{"compound": "HfCl(OH)4(H2O)⁻ (aq)", "system": "octahedral, S = 0", "method": "B3LYP-D4/C-PCM with 12 explicit outer waters", "average hafnium–chlorine bond length [Å]": 2.668, "mean Hf–O(hydroxido) bond length [Å]": 2.063, "Hf–water bond distance (avg.) [Å]": 2.254, "number of hydrogen bonds donated to outer-sphere water molecules": 5, "number of H-bonds accepted by the solute from the outer waters": 8}